## Ru(0001) (clean surface), intact adsorbed NF3, at a coverage of 0.99/nm²
r2SCAN on r2SCAN+rVV10 geometries results
remark: at best metastable, as a reacted form is lower
work function with the adsorbate present: 5.00 eV